formula & system & functional & remark & result \\
\hline
W(110) + (2×1)-O(3-fold hollow) at θ = 1/2 & reaction MoO2Cl2 → MoO2Cl* + Cl* at a full inhibitor layer of aniline (bound by aniline → C6H6N* + ½ H2; 3.5 per nm²), less one molecule per cell,, 1.70 nm² supercell & r2SCAN+rVV10 & an unconfirmed saddle & Bader charge of the reacting W atom at the transition state 0.50 e; Bader charge of the reacting Mo atom at the transition state 1.88 e; Bader charge of the reacting Cl atom at the transition state -0.59 e \\
Mo(110) + (2×1)-O(3-fold hollow) at θ = 1/2 & reaction [C6H6N]* + MoO2Cl2 → Cl* + [C6H6N]MoO2Cl at a full inhibitor layer of aniline (bound by aniline → C6H6N* + ½ H2; 3.9 per nm²), surface cell area 1.82 nm², p = 10 Pa & transition-state theory on r2SCAN+rVV10 & not checked against measurements; from a constrained structure, not a true saddle; with estimated vibrations & base-10 logarithm of the per-site net rate in s⁻¹ at 250 °C, assuming no competing reactions -11.7; base-10 logarithm of the per-site net rate in s⁻¹ at 400 °C, assuming no competing reactions -9.5; base-10 logarithm of the per-site net rate in s⁻¹ at 550 °C, assuming no competing reactions -8.0 \\
clean copper (111) surface & RuO4 adsorbed on a full inhibitor layer of octylphosphonic acid (bound by OctPO3H2 → PC8H18O3* + ½ H2; 5.4 per nm²), surface cell area 1.48 nm², p = 10 Pa & transition-state theory on rev-vdW-DF2//r2SCAN+rVV10 & not checked against measurements; with estimated vibrations & log10 of the equilibrium fractional coverage of the molecular (non-dissociated) precursor state at 250 °C, ignoring its reactions -9.2 \\
disordered RuO2/Ru(0001) with 3.8 OH nm⁻², a stand-in for ruthenium's native oxide & reaction AlMe2(OiPr) → AlMe(OiPr)* + Me* (AlMe2(OiPr) = isopropoxodimethylaluminium), 1.57 nm² supercell & r2SCAN+rVV10 & a structure isn't fully relaxed; one patch of a glass that a learned potential made; the reference surface relaxed to a lower form & Bader charge of the reacting Ru atom at the transition state 1.26 e; Bader charge of the reacting O atom at the transition state -0.90 e; Bader charge of the reacting Al atom at the transition state 2.48 e; Bader charge of the reacting C atom at the transition state -0.19 e \\
m-HfO2(-111) with surface hydroxyls present as bridging OH (2.3 nm⁻²) and terminal OH (2.3 nm⁻²) & reaction Ru(tmm)(CO)3 → Ru(tmm)(CO)2* + CO (Ru(tmm)(CO)3 = tricarbonyl(trimethylenemethane)ruthenium) at a full inhibitor layer of (dimethylamino)trimethylsilane (bound by SiMe3(NMe2) + H* → SiC3H9* + C2H7N; 3.1 per nm²), less one molecule per cell,, surface cell area 1.31 nm², p = 10 Pa & transition-state theory on r2SCAN+rVV10 & not checked against measurements; the reference layer relaxed to a lower form; with estimated vibrations & base-10 logarithm of the per-site net rate in s⁻¹ at 150 °C, assuming no competing reactions -23.6; base-10 logarithm of the per-site net rate in s⁻¹ at 250 °C, assuming no competing reactions -19.2; base-10 logarithm of the per-site net rate in s⁻¹ at 350 °C, assuming no competing reactions -16.3 \\
hydroxylated hexagonal La2O3(0001) (10.0 OH/nm²) & reaction HfCp(NMe2)3 → Hf(C5H5)(NMe2)2* + NMe2* (HfCp(NMe2)3 = (cyclopentadienyl)tris(dimethylamido)hafnium), 1.20 nm² supercell & rev-vdW-DF2//r2SCAN+rVV10 & not checked against measurements; the slab has a lower form; the surface has many forms, and lower ones may exist & reaction energy to the adsorbed products, relative to the separated reactants -1.55 eV \\
bare Ru(0001) & RuO4 adsorbed on a full inhibitor layer of 1-hexyne (bound by BuCCH → C6H9* + ½ H2; 6.3 per nm²), 1.57 nm² cell & r2SCAN+rVV10 & not checked against measurements; the adsorbed precursor is ionized, so this holds only at about one per cell & molecular ΔE_ads (negative for binding) -0.82 eV \\
a-SiO2 (4.1 OH/nm²) & Mo(CO)6 adsorbed on a full inhibitor layer of octylphosphonic acid (bound by OctPO3H2 + OH* → PC8H18O3* + H2O; 4.1 per nm²), less one molecule per cell,, surface cell area 1.45 nm², p = 10 Pa & transition-state theory on ωB97M-V//r2SCAN+rVV10 & not checked against measurements; one patch of a glass that a learned potential made; the reference layer relaxed to a lower form; the slab has a lower form; with estimated vibrations & log10 of the equilibrium fractional coverage of the molecular (non-dissociated) precursor state at 250 °C, ignoring its reactions -8.2 \\
clean cobalt (0001) surface & reaction Hf(NMe2)4 → C8H23HfN4* + H* (by C-H scission; Hf(NMe2)4 = tetrakis(dimethylamido)hafnium) at a full inhibitor layer of butanal (bound by butanal → C4H7O* + ½ H2; 6.1 per nm²), less one molecule per cell,, 1.47 nm² supercell & optB88-vdW//r2SCAN+rVV10 & not checked against measurements; an unconfirmed saddle; the inhibitors move aside, over an unknown barrier; the reference layer relaxed to a lower form & TS energy relative to separated reactants 0.92 eV; activation energy Ea referenced to the adsorbed state 1.77 eV \\
pristine NiSi(010) in the Pnma setting, where b is the smallest lattice parameter & reaction Ru(EtCp)2 → C14H17Ru* + H* (by C-H scission; Ru(EtCp)2 = bis(ethylcyclopentadienyl)ruthenium) at a full inhibitor layer of butanethiol (bound by BuSH → C4H9S* + H*; 4.4 per nm²), 1.13 nm² supercell & rev-vdW-DF2//r2SCAN+rVV10 & not checked against measurements; a surface atom is drawn up, over an unknown barrier; from a constrained structure, not a true saddle; the slab has a lower form & TS energy relative to separated reactants 3.47 eV; activation energy Ea referenced to the adsorbed state 4.17 eV; ΔETS, inhibited minus uninhibited surface, each at its best site 4.50 eV \\
bare NiAl(110) & reaction HfCp(NMe2)3 → Hf(C5H5)(NMe2)2* + NMe2* (HfCp(NMe2)3 = (cyclopentadienyl)tris(dimethylamido)hafnium), 0.92 nm² cell & r2SCAN+rVV10 & not checked against measurements & reaction energy to the adsorbed products, relative to the separated reactants -1.18 eV \\
bare TiN(100) & reaction [C4H9S]* + RuCpEt(CO)2 → [C4H9S]Ru(C5H5)Et(CO)* + CO (RuCpEt(CO)2 = dicarbonyl(cyclopentadienyl)(ethyl)ruthenium) at a full inhibitor layer of butanethiol (bound by BuSH → C4H9S* + ½ H2; 5.6 per nm²), less one molecule per cell,, 1.78 nm² cell, gas at 10 Pa & transition-state theory on optB88-vdW//r2SCAN+rVV10 & not checked against measurements; a higher saddle may lie on the way; from a constrained structure, not a true saddle; its electronic state is in doubt; the reference layer relaxed to a lower form; with estimated vibrations & Ea(from adsorbed state, 250 °C) in the Arrhenius rate law 3.19 eV; log10(k/s⁻¹) from the adsorbed state at 250 °C -18.8 \\
wurtzite CoO(0001) with 5.7 bridging OH per nm² (a model of native cobalt oxide) & MoO2Cl2 adsorbed on a full inhibitor layer of aniline (bound by aniline + OH* → C6H6N* + H2O; 3.6 per nm²), surface cell area 1.40 nm², p = 10 Pa & transition-state theory on rev-vdW-DF2//r2SCAN+rVV10 & not checked against measurements; this method nearly closes the oxide's gap; with estimated vibrations & log10 of the equilibrium fractional coverage of the molecular (non-dissociated) precursor state at 400 °C, ignoring its reactions -0.3 \\
Si(100)-(2×1), with one H on each dimer atom, carrying the product of Ru(PhEt)(Et-chd) → Ru(PhEt)* + Et-chd & reaction RuH(PhEt)* + H2 → RuH(H2)* + PhEt, surface cell area 1.18 nm², p = 10 Pa & transition-state theory on rev-vdW-DF2//r2SCAN+rVV10 & not checked against measurements; a lower path may exist; the precursor's own reaction is doubtful; the products lie above the transition state & Ea(from adsorbed state, 250 °C) in the Arrhenius rate law 1.30 eV; log10(k/s⁻¹) from the adsorbed state at 250 °C -0.4; log10 γ (γ = reaction probability per collision) at 250 °C -13.7 \\
amorphous Ta2O5 with 4.7 OH per nm², carrying the product of Mo(cht)(CO)3 → Mo(cht)(CO)2* + CO & reaction Mo(cht)(CO)2* + H2 → Mo(cht)(CO)2(H2) (which leaves the surface), 1.27 nm² cell, gas at 10 Pa & transition-state theory on r2SCAN+rVV10 & not checked against measurements; one patch of a glass that a learned potential made; the slab has a lower form & log10(k_des/s⁻¹) of the gaseous product at 250 °C 8.4; log10 γ (γ = reaction probability per collision) at 250 °C -10.6 \\
Si0.5Ge0.5(100) with Si-OH and Ge-H on every dimer, zigzagging between the two sides of the row & reaction Ge-H* + RuO4 → Ge-(RuO4·H)*, 1.22 nm² supercell & HSE06-D3(BJ)//r2SCAN+rVV10 & not checked against measurements; one random arrangement of the alloy & reaction energy with the products still adsorbed and the surface annealed, referenced to the separated reactants -4.00 eV \\
amorphous MoO3 with 4.1 OH per nm² (a model of molybdenum's native oxide) & MoO2Cl2 adsorbed on a full inhibitor layer of ethanol (bound by EtOH + OH* → C2H5O* + H2O; 3.4 per nm²), 1.46 nm² cell, gas at 10 Pa & transition-state theory on ωB97M-V//r2SCAN+rVV10 & not checked against measurements; one patch of a glass that a learned potential made; with estimated vibrations & log10 of the equilibrium fractional coverage of the molecular (non-dissociated) precursor state at 400 °C, ignoring its reactions -8.6 \\
clean platinum (111) surface & reaction Hf(NMe2)4 → C8H23HfN4* + H* (by C-H scission; Hf(NMe2)4 = tetrakis(dimethylamido)hafnium) at a full inhibitor layer of acetic acid (bound by AcOH → C2H3O2* + ½ H2; 7.2 per nm²), surface cell area 1.67 nm², p = 10 Pa & transition-state theory on rev-vdW-DF2//r2SCAN+rVV10 & not checked against measurements; an inhibitor lifts off the surface, over an unknown barrier; an unconfirmed saddle; includes a rearrangement of the surface; the inhibitors move aside, over an unknown barrier; with estimated vibrations & Ea(from adsorbed state, 250 °C) in the Arrhenius rate law 0.75 eV; log10(k/s⁻¹) from the adsorbed state at 250 °C 2.0; log10 γ (γ = reaction probability per collision) at 250 °C -13.8 \\
hydroxylated (0001) face of hexagonal wurtzite ZnO with OH in bridging positions at 5.6 groups per nm² & reaction O-H* + Hf(NEtMe)4 → O-Hf(NEtMe)3* + HNEtMe (Hf(NEtMe)4 = tetrakis(ethylmethylamido)hafnium), surface cell area 1.08 nm², p = 10 Pa & transition-state theory on r2SCAN+rVV10 & this method missed its lab check on sticking probabilities; crowded by its periodic images; includes a rearrangement of the surface; other bonds change too; the polar slab has an unscreened field; with estimated vibrations & base-10 logarithm of the per-site net rate in s⁻¹ at 150 °C, assuming no competing reactions 4.1; base-10 logarithm of the per-site net rate in s⁻¹ at 250 °C, assuming no competing reactions 4.1; base-10 logarithm of the per-site net rate in s⁻¹ at 350 °C, assuming no competing reactions 4.0; base-10 logarithm of the per-site net rate in s⁻¹ at 450 °C, assuming no competing reactions 4.0 \\
(0001) face of AlN with NH2 on three quarters of the surface aluminum atoms and NH3 on the remainder, after MoOF4 converts one N-H* site to N-MoOF3* with loss of HF & reaction MoOF3* + H2 → MoHF3(OH)*, 1.00 nm² supercell & r2SCAN+rVV10 & not checked against measurements; the polar slab has an unscreened field; the precursor's own reaction is doubtful; the reference surface relaxed to a lower form & TS energy relative to separated reactants 1.70 eV; reaction energy to the adsorbed products, relative to the separated reactants 0.78 eV \\
amorphous Al2O3 with 7.2 × 10¹⁴ F atoms/cm² & reaction [C6H7N]* + MoCl5 → [C6H7N]·MoCl5 at a full inhibitor layer of aniline (bound by aniline → aniline*; 0.9 per nm²), surface cell area 1.11 nm², p = 10 Pa & transition-state theory on r2SCAN+rVV10 & not checked against measurements; one patch of a glass that a learned potential made; the slab has a lower form; with estimated vibrations & log10 of the attempt frequency for reaction from the adsorbed state in s⁻¹ at 400 °C 13.2; log10(k/s⁻¹) from the adsorbed state at 400 °C 3.6 \\
β-Si3N4(0001) with 6.0 OH and 6.0 NH per nm², carrying the product of Mo(cht)(CO)3 → Mo(cht)(CO)2* + CO & reaction Mo(cht)(CO)2* + H2 → MoH(CO)2(cht·H)*, 1.50 nm² supercell & rev-vdW-DF2//r2SCAN+rVV10 & not checked against measurements; an approximate top, which may be no true saddle; the precursor's own reaction is doubtful; the slab has a lower form & activation energy Ea referenced to the adsorbed state 1.40 eV; TS energy relative to separated reactants 1.33 eV \\